Computed values

Compound	Case	Theory	Change in zero-point energy from the adsorbed state to the transition state [eV]	Zero-point vibrational energy correction to the TS energy, with separated reactants as the zero of energy [eV]	Zero-point energy contribution to the adsorption energy prior to reaction [eV]	ΔE$_{ZPE}$ for the reaction, from isolated reactants to product [eV]
Si(111) with every top Si atom bearing a single Br	etch step (*Si)3SiBr + HBr(g) → (*Si)2SiBr2 + *SiH (HBr breaking the Si-Si back bond), surface unit cell of 1.15 nm²	r2SCAN+rVV10	-0.01	0.00	0.02	0.07